mBJ predicts that ZnSc2O4 (Fd-3m) has a calculated bandgap of 4.83 eV.

SG4 predicts that rock-salt HfC (Fm-3m) (+3% biaxial strain in the (111) plane, other dimensions held) has a calculated bandgap of 0.00 eV.